HSE12s gives Al1 B4 Ti1 in P6/mmm, hexagonal (superlattice with 1/1 periodicity) a calculated energy band gap of 0.00 eV.
WC gives Ag1 In4 Li1 Sn2 Sr2 in Amm2, orthorhombic (superlattice with 1/1 periodicity) a calculated energy band gap of 0.00 eV.
DFT-r2SCAN gives Cu3 Ni1 Pd2 Pt2 in P4/mmm, tetragonal (superlattice with 2/2 periodicity) a calculated energy band gap of 0.00 eV.
HISS predicts that Au1 Fe1 Ga2 in Pmma, orthorhombic has a calculated energy band gap of 0.00 eV.
DFT-HSE06 predicts that Co1 Cu6 Ir1 Ni1 Pt1 in Pm, monoclinic (superlattice with 1/1 periodicity) has a calculated energy band gap of 0.00 eV.
vdW-DF3-opt2 predicts that N1 O1 Ti2 in P-62m, hexagonal (superlattice with 2/2 periodicity) has a calculated energy band gap of 0.00 eV.
BEEF-vdW predicts that Zr2SiGe3 in Amm2 has a calculated energy band gap of 0.00 eV.
DFT-PBEsol gives Gd2 Mo1 O2 in I4/mmm, tetragonal a calculated energy band gap of 0.00 eV.
DFT (LDA) predicts that TiCo2Pt in P4/mmm has a calculated energy band gap of 0.00 eV.
r2SCAN0 predicts that NaLiPbGeCl6 in R3 has a calculated energy band gap of 5.69 eV.
DFT-HSE06 gives Au1 Ba1 Cd1 Mg2 in I4mm, tetragonal a calculated energy band gap of 0.00 eV.
TPSSh gives yttrium sulfide fluoride (YSF) in C2/m, monoclinic a calculated energy band gap of 3.74 eV.
DFT-HSE06 predicts that Ir1 Mo1 Rh1 Ta1 in Pmmm, orthorhombic has a calculated energy band gap of 0.00 eV.
DFT-PBEsol gives Ba1 Ga1 Sb1 in P3m1, trigonal (remark: doubtful: the gap is so narrow that the bands may be crossed or inverted) a calculated energy band gap of 0.14 eV.
DFT-PBEsol predicts that Hf3 Ir1 Ru2 in P4/mmm, tetragonal has a calculated energy band gap of 0.00 eV.
DD-RSH-CAM predicts that tin(IV) sulfide (SnS<sub>2</sub>) in I-42d, tetragonal has a calculated energy band gap of 3.68 eV. When SnS2 (CdI2 type, P-3m1) is measured, the band gap is 2.22 eV (single crystal, 300 K, indirect, allowed transitions, optical absorption).